Y6MgSi2S14 [P3] by DFT-r2SCAN => total (electronic + ionic) dielectric constant 16